rev-vdW-DF2 run on PbO, sheet, +2% uniaxial strain along a shortest lattice vector (remark: doubtful: the result may have an error that comes from the set-up or the analysis) finished: uniaxial stress as force per unit width (positive for tension) = 0.834 N/m
PBEsol+D3(BJ) run on NaSb₂ [Fd3̄m], lattice parameters set to NaBi₂ values (remark: doubtful) finished: density of states within about 0.2 eV of the Fermi energy = 0.361 states/eV per atom